First-principles data

Bi₂SSe₂ (space group C2/m), Ge substituting for Bi, site fraction 1/14
functional: r²SCAN
net spin moment of the cell: 1 μB
largest spin moment on one atom: 0.161 μB

geikielite (magnesium titanium trioxide), Br substituting for O, site fraction 1/24
functional: r2SCAN+D3(BJ)-ATM
net spin moment of the cell: 1 μB
largest spin moment on one atom: 0.370 μB

Y2FeZnC (space group P4/mmm), neutral Y-on-Zn antisite, 30-atom cell
functional: BLYP
remark: doubtful
net spin moment of the cell: 0.001 μB

Gd2Sn2O7 (space group Fd-3m), Hf substituting for Gd, 1 in 8
functional: r²SCAN
remark: doubtful
net spin moment of the cell: 48.78 μB
largest spin moment on one atom: 6.913 μB

Ruddlesden-Popper Ba₂ZrO₄, Co substituting for Zr, site fraction 1/5
functional: GGA-PBEsol
net spin moment of the cell: 1 μB
largest spin moment on one atom: 0.740 μB

zinc metagermanate (space group Pnma), P substituting for Zn, doped with 25% phosphorus
functional: GGA-PBEsol
remark: doubtful: the moment doesn't fit the electron count, so bands are partly filled on this k-mesh
net spin moment of the cell: 0.771 μB
largest spin moment on one atom: 0.137 μB

ordered In₁.₅Al₀.₅Se₃ (space group Cm), Zr substituting for In (4-fold site), site fraction 1/12
functional: DFT-LDA
remark: doubtful
net spin moment of the cell: 0.233 μB
largest spin moment on one atom: 0.063 μB

MgAl₂Se₄ (space group I4̄), neutral Al self-interstitial, cell size N_atoms = 35
functional: DFT-LDA
net spin moment of the cell: 0.926 μB
largest spin moment on one atom: 0.444 μB

NiBF₅ (space group C2/c), Cl substituting for F (site 1 of 3), site fraction 1/20
functional: DFT-LDA
remark: not the ground state
net spin moment of the cell: 8 μB
largest spin moment on one atom: 1.716 μB

Ra₂IrNiO₆ (space group Fm3̄m), Au substituting for Ni, site fraction 1/4
functional: mBEEF
remark: doubtful: the moment doesn't fit the electron count, so bands are partly filled on this k-mesh
net spin moment of the cell: 18.28 μB
largest spin moment on one atom: 1.710 μB

plumbous chloride (space group Fm3̄m), neutral Cl self-interstitial, cell size N_atoms = 24
functional: r2SCAN+rVV10
net spin moment of the cell: 1 μB
largest spin moment on one atom: 0.399 μB

monoclinic WO3 (space group P21/c), Zn substituting for W (site 2 of 2), 1 in 8
functional: GGA-PBEsol
net spin moment of the cell: 4 μB